Calculated properties

Mn<sub>2</sub>GeBr<sub>6</sub> [C2/m, #12] | rMS-RPBEl | largest local spin magnetic moment μ<sub>spin</sub>: 4.519 Bohr magnetons
CaMnCl4 [P2/m], sheet, 2 layers | rVV10 | ionization potential (IP): 6.58 eV
Hf<sub>2</sub>MoPtSi<sub>2</sub>(110) slab [Pmc2<sub>1</sub>, #26], 10.1 Å thick film | r2SCAN+SOC | E<sub>vac</sub> − E<sub>F</sub>: 4.71 eV
Cd3Zn2Te5 [I-4m2], neutral Zn-on-Te antisite (site 3 of 3), 30-atom cell, from the pure elements | PBEsol | energy of formation: 3.06 eV